DFT results

At the HSE06 level, a Si–vacancy defect pair (Si_Ga–v_Ga) in GaN (charge +1, spin 3/2, about C1 symmetry, nucleus: Ga with 4 N at 1.92 to 1.98 Å, 5.16 Å from the atom with the most spin) (remark: a state with opposed spins is lower; the ground state is unsure) shows a C_Q(⁶⁹Ga) of -11.1 MHz, an EFG asymmetry (V_xx − V_yy)/V_zz of 0.38, an atomic spin population (Voronoi partitioning) of -0.005 electrons, a s contribution to the site's PAW-sphere spin magnetisation of -0.006 electrons, a p-projected spin magnetization within the atom's PAW sphere of -0.011 electrons and a d-projected spin magnetization within the atom's PAW sphere of 0.009 electrons. At the PBEsol on HSE06 geometries level, Rh on Ga's site in InGaZnO4 in P2/m (Ga and Zn ordered in rows, charge +1, spin 1/2, about Cs symmetry, nucleus: Ga with 5 O at 1.85 to 2.19 Å, 3.4 Å from the atom with the most spin, mean of 2 alike) shows a C_Q(⁶⁹Ga) of -11.9 MHz and an atomic spin population (Voronoi partitioning) of 0.012 electrons.